DFT results

Calculations on one impact of a neutral 25 eV Ar atom on Br-terminated Si(100)-(2×1) (one Br per dimer atom) (incident along the normal, on a line that passes 0.93 Å from Br 2.1 Å above the top and 0.70 Å from Si at the top, slab at 0 K) with r²SCAN molecular dynamics (remark: not checked against measurements; one trajectory, not a mean) yield a number of the slab's bonds left broken (between the atoms that remain, after relaxing) of 3 and a number of new bonds in the slab (between the atoms that remain, after relaxing) of 3.
Calculations on the decomposition of adsorbed Al(N(CH3)2)3Br to adsorbed Al(N(CH3)2)2Br and adsorbed N(CH3)2 on Al3Sc(111) terminated by both Al and Sc with optB88-vdW//rev-vdW-DF2 (remark: this method puts whole depositions too far uphill) yield a reaction energy with each species adsorbed separately of 0.01 eV.
With r²SCAN+rVV10, we obtain for anatase TiO2 (100) (bulk I41/amd, free-standing slab, 3 cation layers) (before adsorption) (remark: not checked against measurements; these methods wrongly put other TiO2 phases below rutile) a bulk energy of the corresponding polymorph with respect to rutile (P42/mnm) of -4.3 meV per cation.
With r²SCAN ΔSCF on r²SCAN+rVV10 geometries, we obtain for a Cl atom (bonded to Zr) of intact adsorbed ZrCl4 on Al2O3(0001) (α phase, clean surface) (areal coverage of 0.73 per square nanometer) (remark: not checked against measurements) a ΔE_B(Cl 2p3/2) relative to Zr-bonded Cl in ZrCl4 gas of -2.70 eV, an initial-state contribution to the Cl 2p3/2 core-level shift relative to Cl bonded to Zr in gas-phase ZrCl4 of -1.63 eV and a screening term in ΔE_B(Cl 2p3/2) relative to Zr-bound Cl in ZrCl4(g) of -1.07 eV.
With non-spin-polarized r²SCAN+rVV10//rev-vdW-DF2 in VASP, we obtain for the reaction HI* + O* → OH* + I* on TaSi2(10-12) (remark: the same calculation in rev-vdW-DF2 missed its lab check; these minima needn't be the lowest) a forward barrier height from the neighboring reactant-side minimum to the saddle point of 0.083 eV and a reverse reaction barrier, E_b,rev, from the minimum reached by downhill relaxation from the TS to the product side of 0.441 eV.
With ωB97M-V with measured sublimation enthalpies, we obtain for the reaction Rh(acac)3(g) + 9 H2O(g) → Rh(s) + 15 CO(g) + 39/2 H2(g) (acac: acetylacetonate) (remark: this method missed its lab check) a change in enthalpy on reaction, ΔH, at 298 K of 17.06 eV.
Calculations on Ru_Zn in wurtzite ZnO (space group P6_3mc) (charge +3, spin 1/2, about Cs symmetry, nucleus: O with 4 Zn at 1.93 to 1.99 Å, 3.95 Å from the atom with the most spin, mean of 2 alike) with PBEsol on HSE06 geometries yield a ¹⁷O A_iso of -3.99 MHz, an anisotropic ¹⁷O hyperfine coupling constant b (A∥ = a + 2b) of -1.94 MHz, a ¹⁷O quadrupole coupling constant of 0.43 MHz and an atomic spin population (Voronoi partitioning) of 0.011 electrons.
With ωB97M-V/C-PCM//B3LYP-D4 with no outer waters, we obtain for the reaction [Pd(H2O)4]²⁺(aq) + Cl⁻(aq) ⇌ [PdCl(H2O)3]⁺(aq) + H2O (remark: the same calculation in ωB97M-V/SMD missed its lab check) a log stability constant (log₁₀ K) at 25 °C of 17.5.